Q: What does r2SCAN give for an In atom (bonded to 6 O; 3.43 Å from the defect) at interstitial H (charge +1; as a hydroxyl; nearest metals Ga at 2.3 Å, Zn at 2.6 Å, In at 2.8 Å, In at 2.9 Å and In at 3.0 Å) in am-InGaZnO4 (remark: such values missed their lab check, which had only other elements; a learned potential made the glass; includes a lasting rearrangement of the glass)?
A: The C_Q(¹¹⁵In) is 134 MHz and the electric field gradient asymmetry parameter is 0.73.